r2SCAN gives O-vacancy defect near the interface of an amorphous Al2O3 film on amorphous SiO2 (3.7 Å from interface 1 in a-Al2O3, coordinated by 3 Al) (remark: one site in one model; shallow levels aren't counted; includes a wider rearrangement of the stack; a lower structure may be missing) a thermodynamically stable charge state with EF at the valence band maximum of amorphous Al2O3 of 2 e and an equilibrium charge state at EF = EC in a-Al2O3 of 0.00 e.